LDA gives MgZnO2 (R3m) a mean atomic volume of 11.6 Å³/atom.

HSE06@PBE predicts that a two-dimensional (2D) nanosheet of Bi2 Ge1 Te4 (-0.5% uniaxial strain in its plane, at right angles to a shortest lattice vector) (remark: doubtful) has an E$_{vac}$ − E$_{VBM}$ of 4.84 eV.